DFT results

When Zr_Al-Ti_Al in wurtzite aluminum nitride (space group P6_3mc) (charge 0, spin 1, about Cs symmetry, nucleus: Al with 4 N at 1.88 to 1.92 Å, 3.0 Å from the atom with the most spin) is calculated with HSE06 (remark: the ground state is unsure; the isotropic part lacks core polarization), the aluminum-27 A-tensor principal value closest to zero is 8.34 MHz, the intermediate-magnitude principal value of the ²⁷Al hyperfine tensor is 8.61 MHz and the aluminum-27 A-tensor principal value with the largest magnitude is 10.0 MHz. We ran HSE06 on Si_Al-Hf_Al in α-aluminium oxide (charge -1, spin 1/2, about C3 symmetry, nucleus: Al with 6 O at 1.78 to 1.99 Å, 3.0 Å from the atom with the most spin, mean of 3 alike) (remark: this charge is never the stable one; the isotropic part lacks core polarization) and found that its aluminum-27 A-tensor principal value closest to zero is 8.37 MHz, its intermediate-magnitude principal value of the ²⁷Al hyperfine tensor is 8.76 MHz and its aluminum-27 A-tensor principal value with the largest magnitude is 10.6 MHz.